DFT results

Formula & Space group & System & Theory & Remark & Surface energy γ [J m⁻²] \\
\hline
Cu$_{2}$SrSb$_{2}$ & P4/nmm, No. 129 & (100) slab, 9.1 Å thin film & PBEsol+D3(BJ) & doubtful: it includes the strain energy of another functional's geometry & 1.17 \\
ordered In$_{0.5}$Ga$_{0.5}$P$_{0.5}$As$_{0.5}$ & R3m, No. 160 & (11$\bar{2}$0) slab, 4.1 Å thin film & SCAN & doubtful: it includes the strain energy of another functional's geometry & 0.52 \\
Co2C & Pnnm & (001) surface, 5.7 Å film & PET-OMat-S (machine-learned potential) & - & 2.50 \\
AlIn$_{2}$N$_{3}$ & Cmc2$_{1}$, No. 36 & (100) slab, 15.3 Å thin film & PW91 & doubtful: it includes the strain energy of another functional's geometry & 1.50 \\
ordered PdGe$_{0.5}$Si$_{0.5}$ & P2$_{1}$, No. 4 & (100) slab, 4.9 Å thin film & PBEsol & - & 0.78 \\
NaCl-type strontium monotelluride & - & (110) slab, 7.1 Å thin film & WC & - & 0.75 \\
Al$_{2}$NiCo & P2$_{1}$, No. 4 & (100) slab, 4.6 Å thin film & PBE & - & 1.83 \\
zinc-blende gallium bismide & - & (110) slab, 13.4 Å thin film & PBEsol & - & 0.42 \\